[DFT (r2SCAN)] Sc2Zr4In3 (C2/m, No. 12): field gradient Vzz (Sc) = -3.08 ×10²¹ V/m², field gradient's asymmetry (Sc) = 0.18, quadrupole coupling size (Sc) = 16.4 MHz, highest NQR line (Sc) = 3.50 MHz
[DFT (r2SCAN)] MgZrNi (Cmcm, No. 63): field gradient Vzz (Mg) = -1.35 ×10²¹ V/m², field gradient's asymmetry (Mg) = 0.23, quadrupole coupling size (Mg) = 6.48 MHz, highest NQR line (Mg) = 1.92 MHz, field gradient Vzz (Zr) = 3.34 ×10²¹ V/m², field gradient's asymmetry (Zr) = 0.56
[r2SCAN+rVV10] KTl2RhBr6 (P21/c, No. 14): field gradient Vzz (K) = 1.13 ×10²¹ V/m², field gradient's asymmetry (K) = 0.28, quadrupole coupling size (K) = 1.65 MHz, highest NQR line (K) = 0.836 MHz, field gradient Vzz (Tl) = -3.56 ×10²¹ V/m², field gradient's asymmetry (Tl) = 0.72
[DFT (r2SCAN)] Ni2Pd3Cu3 (Immm, No. 71): field gradient Vzz (Ni) = -4.44 ×10²¹ V/m², field gradient's asymmetry (Ni) = 0.18, quadrupole coupling size (Ni) = 17.4 MHz, highest NQR line (Ni) = 8.75 MHz
[r2SCAN+rVV10] Ce2SeCl2 (R-3m, No. 166): field gradient Vzz (Se) = 1.33 ×10²¹ V/m², field gradient's asymmetry (Se) = 0.20, field gradient Vzz (Cl) = -1.42 ×10²¹ V/m², field gradient's asymmetry (Cl) = 0.01, quadrupole coupling size (Cl) = 2.81 MHz, highest NQR line (Cl) = 1.41 MHz
[DFT (r2SCAN)] Li5NbO5 (C2/m, No. 12): field gradient Vzz (Nb) = 7.99 ×10²¹ V/m², field gradient's asymmetry (Nb) = 0.26, quadrupole coupling size (Nb) = 61.8 MHz, highest NQR line (Nb) = 10.2 MHz
[r2SCAN+rVV10] Rb2TlPaBr8 (P2/m, No. 10): field gradient Vzz (Rb) = 4.58 ×10²¹ V/m², field gradient's asymmetry (Rb) = 0.44, quadrupole coupling size (Rb) = 14.8 MHz, highest NQR line (Rb) = 7.62 MHz, field gradient Vzz (Tl) = -28.3 ×10²¹ V/m², field gradient's asymmetry (Tl) = 0.17
[DFT (r2SCAN)] Sr4CaGe3 (I4/mcm, No. 140): field gradient Vzz (Sr) = 4.37 ×10²¹ V/m², field gradient's asymmetry (Sr) = 0.20, quadrupole coupling size (Sr) = 32.2 MHz, highest NQR line (Sr) = 5.36 MHz, field gradient Vzz (Ca) = 4.82 ×10²¹ V/m², field gradient's asymmetry (Ca) = 0.00
[r2SCAN+rVV10] La5AgTe8 (I-4, No. 82): field gradient Vzz (Ag) = 5.84 ×10²¹ V/m², field gradient's asymmetry (Ag) = 0.00
[DFT (r2SCAN)] YAgO2 (P63/mmc, No. 194): field gradient Vzz (Ag) = -20.8 ×10²¹ V/m², field gradient's asymmetry (Ag) = 0.00, field gradient Vzz (Y) = 11.5 ×10²¹ V/m², field gradient's asymmetry (Y) = 0.00, field gradient Vzz (O) = 6.18 ×10²¹ V/m², field gradient's asymmetry (O) = 0.00
[DFT (r2SCAN)] NH4MnAs3S6 (R3, No. 146): field gradient Vzz (N) = 0.063 ×10²¹ V/m², field gradient's asymmetry (N) = 0.01, quadrupole coupling size (N) = 0.031 MHz, highest NQR line (N) = 0.024 MHz, field gradient Vzz (Mn) = 0.93 ×10²¹ V/m², field gradient's asymmetry (Mn) = 0.01
[r2SCAN+rVV10] RbAmGeS4 (P21): field gradient Vzz (Rb) = 2.60 ×10²¹ V/m², field gradient's asymmetry (Rb) = 0.38, quadrupole coupling size (Rb) = 8.39 MHz, highest NQR line (Rb) = 4.29 MHz, field gradient Vzz (Ge) = -2.58 ×10²¹ V/m², field gradient's asymmetry (Ge) = 0.64